[r2SCAN+U] monoclinic Bi₂NiSnO₆ (P2₁/c): stiffness coefficient c46 = 1.7 GPa
[r2SCAN] rhombohedral AuOF (R3̄): stiffness coefficient c11 = 73.7 GPa, stiffness coefficient c12 = 39.7 GPa, stiffness coefficient c13 = 29.3 GPa, stiffness coefficient c33 = 37.8 GPa, stiffness coefficient c44 = 20.6 GPa, stiffness coefficient c14 = -13.8 GPa
[r2SCAN] monoclinic Ca₃LaIr (C2/m): stiffness coefficient c44 = 12.2 GPa, stiffness coefficient c55 = 15.8 GPa, stiffness coefficient c66 = 12.3 GPa, stiffness coefficient c15 = 8.8 GPa, stiffness coefficient c25 = -1.6 GPa, stiffness coefficient c35 = 6.3 GPa
[r2SCAN] monoclinic Mg₅Pd₂Ga₅ (C2/m): stiffness coefficient c46 = 15.8 GPa
[r2SCAN] orthorhombic BaCu₂GaAl₂ (Cmcm): stiffness coefficient c44 = 63.9 GPa, stiffness coefficient c55 = 58.3 GPa, stiffness coefficient c66 = 45.3 GPa
[r2SCAN] tetragonal Sc₃TiCo₄ (P4/mmm): stiffness coefficient c11 = 221 GPa, stiffness coefficient c12 = 59.1 GPa, stiffness coefficient c13 = 61.6 GPa, stiffness coefficient c33 = 216 GPa, stiffness coefficient c44 = 68.5 GPa, stiffness coefficient c66 = 67.7 GPa
[r2SCAN+rVV10] triclinic C₁₂H₁₁CdCl₂N₅O₃ (P1̄): stiffness coefficient c44 = 10.8 GPa, stiffness coefficient c55 = 15.2 GPa, stiffness coefficient c66 = 5.8 GPa, stiffness coefficient c14 = -4.1 GPa, stiffness coefficient c15 = -1.7 GPa, stiffness coefficient c16 = 0.8 GPa
[r2SCAN] monoclinic LaYFe₂Ge₄ (Pm): stiffness coefficient c44 = 47.2 GPa, stiffness coefficient c55 = 49.7 GPa, stiffness coefficient c66 = 34.5 GPa, stiffness coefficient c15 = -7.2 GPa, stiffness coefficient c25 = 9.1 GPa, stiffness coefficient c35 = -14.8 GPa
[r2SCAN+rVV10] monoclinic XeF₃ (P2₁/c): stiffness coefficient c44 = 6.1 GPa, stiffness coefficient c55 = 11.7 GPa, stiffness coefficient c66 = 13.3 GPa, stiffness coefficient c15 = 4.2 GPa, stiffness coefficient c25 = 0.0 GPa, stiffness coefficient c35 = -0.5 GPa
[r2SCAN] cubic NiGaCr₄Se₈ (F4̄3m): stiffness coefficient c11 = 122 GPa, stiffness coefficient c12 = 53.7 GPa, stiffness coefficient c44 = 40.5 GPa
[r2SCAN] tetragonal YPd₄In₃ (P4/mmm): stiffness coefficient c11 = 185 GPa, stiffness coefficient c12 = 73.4 GPa, stiffness coefficient c13 = 107 GPa, stiffness coefficient c33 = 147 GPa, stiffness coefficient c44 = 48.4 GPa, stiffness coefficient c66 = 25.3 GPa
[r2SCAN] rhombohedral NiPt₂In₄ (R3̄m): stiffness coefficient c11 = 117 GPa, stiffness coefficient c12 = 92.4 GPa, stiffness coefficient c13 = 97.3 GPa, stiffness coefficient c33 = 153 GPa, stiffness coefficient c44 = 39.1 GPa, stiffness coefficient c14 = 5.2 GPa
[r2SCAN+rVV10] monoclinic LaIn₃Se₆ (P2₁/m): stiffness coefficient c11 = 91.1 GPa, stiffness coefficient c12 = 52.4 GPa, stiffness coefficient c13 = 48.9 GPa, stiffness coefficient c22 = 109 GPa, stiffness coefficient c23 = 33.0 GPa, stiffness coefficient c33 = 78.1 GPa
[r2SCAN] orthorhombic Ca₃Ag₃Al₈ (Immm): stiffness coefficient c44 = 49.4 GPa, stiffness coefficient c55 = 48.1 GPa, stiffness coefficient c66 = 58.6 GPa
[r2SCAN] orthorhombic Zr₅Si₂P₂ (Cmce): stiffness coefficient c44 = 75.5 GPa, stiffness coefficient c55 = 89.8 GPa, stiffness coefficient c66 = 7.7 GPa
[r2SCAN] tetragonal ErNi₂Ge₂ (I4/mmm): stiffness coefficient c11 = 217 GPa, stiffness coefficient c12 = 72.1 GPa, stiffness coefficient c13 = 105 GPa, stiffness coefficient c33 = 208 GPa, stiffness coefficient c44 = 56.0 GPa, stiffness coefficient c66 = 39.6 GPa
[r2SCAN] Mg12RuZn6 (R-3): stiffness coefficient c11 = 106 GPa, stiffness coefficient c12 = 40.0 GPa, stiffness coefficient c13 = 24.5 GPa, stiffness coefficient c33 = 94.3 GPa, stiffness coefficient c44 = 20.3 GPa, stiffness coefficient c14 = 3.3 GPa
[r2SCAN] triclinic NaMn₅S₈ (P1): stiffness coefficient c11 = 77.6 GPa, stiffness coefficient c12 = 13.6 GPa, stiffness coefficient c13 = 24.7 GPa, stiffness coefficient c22 = 56.6 GPa, stiffness coefficient c23 = 31.0 GPa, stiffness coefficient c33 = 88.0 GPa
[r2SCAN] rhombohedral RuPt₂Au (R3̄m): stiffness coefficient c11 = 383 GPa, stiffness coefficient c12 = 195 GPa, stiffness coefficient c13 = 169 GPa, stiffness coefficient c33 = 334 GPa, stiffness coefficient c44 = 47.0 GPa, stiffness coefficient c14 = 10.2 GPa
[r2SCAN+rVV10] monoclinic In₂Se₂S (C2/m): stiffness coefficient c46 = 0.6 GPa
[r2SCAN+U] A-site-ordered perovskite DyCu₃Fe₄O₁₂: stiffness coefficient c11 = 346 GPa, stiffness coefficient c12 = 145 GPa, stiffness coefficient c44 = 104 GPa
[r2SCAN] orthorhombic Ca₂TaWN₅ (Cmc2₁): stiffness coefficient c11 = 272 GPa, stiffness coefficient c12 = 16.4 GPa, stiffness coefficient c13 = 30.5 GPa, stiffness coefficient c22 = 56.7 GPa, stiffness coefficient c23 = 56.9 GPa, stiffness coefficient c33 = 128 GPa
[r2SCAN] Ge7Si25 (P1): stiffness coefficient c45 = 0.0 GPa, stiffness coefficient c46 = 0.0 GPa, stiffness coefficient c56 = 0.0 GPa
[r2SCAN] monoclinic Zr₈Co₂N (C2/m): stiffness coefficient c46 = -7.6 GPa
[r2SCAN] orthorhombic V₁₂FeSi₃ (Pmmm): stiffness coefficient c11 = 327 GPa, stiffness coefficient c12 = 128 GPa, stiffness coefficient c13 = 127 GPa, stiffness coefficient c22 = 356 GPa, stiffness coefficient c23 = 113 GPa, stiffness coefficient c33 = 360 GPa
[r2SCAN] monoclinic La₂Pt₆Sb (C2/m): stiffness coefficient c11 = 205 GPa, stiffness coefficient c12 = 112 GPa, stiffness coefficient c13 = 117 GPa, stiffness coefficient c22 = 233 GPa, stiffness coefficient c23 = 122 GPa, stiffness coefficient c33 = 209 GPa
[r2SCAN] triclinic Ni₄Pt₇ (P1̄): stiffness coefficient c11 = 356 GPa, stiffness coefficient c12 = 173 GPa, stiffness coefficient c13 = 162 GPa, stiffness coefficient c22 = 349 GPa, stiffness coefficient c23 = 171 GPa, stiffness coefficient c33 = 339 GPa
[r2SCAN] Sc2Ag2C (R-3m): stiffness coefficient c11 = 151 GPa, stiffness coefficient c12 = 63.7 GPa, stiffness coefficient c13 = 60.1 GPa, stiffness coefficient c33 = 158 GPa, stiffness coefficient c44 = 40.7 GPa, stiffness coefficient c14 = 18.0 GPa
[r2SCAN] tetragonal ordered CuGa₀.₅Al₀.₅Se₂ (I4̄): stiffness coefficient c11 = 97.2 GPa, stiffness coefficient c12 = 56.4 GPa, stiffness coefficient c13 = 58.1 GPa, stiffness coefficient c33 = 98.0 GPa, stiffness coefficient c44 = 43.7 GPa, stiffness coefficient c66 = 43.4 GPa
[r2SCAN] hexagonal PrCuSn (P6₃/mmc): stiffness coefficient c11 = 158 GPa, stiffness coefficient c12 = 53.1 GPa, stiffness coefficient c13 = 46.9 GPa, stiffness coefficient c33 = 88.6 GPa, stiffness coefficient c44 = 50.0 GPa
[r2SCAN] orthorhombic Y₃MgIn₂ (Cmmm): stiffness coefficient c11 = 115 GPa, stiffness coefficient c12 = 6.4 GPa, stiffness coefficient c13 = 52.6 GPa, stiffness coefficient c22 = 118 GPa, stiffness coefficient c23 = 45.8 GPa, stiffness coefficient c33 = 74.4 GPa
[r2SCAN] monoclinic Ba₂Ru₂Ge₂C (C2/m): stiffness coefficient c11 = 149 GPa, stiffness coefficient c12 = 35.6 GPa, stiffness coefficient c13 = 33.2 GPa, stiffness coefficient c22 = 119 GPa, stiffness coefficient c23 = 39.5 GPa, stiffness coefficient c33 = 77.2 GPa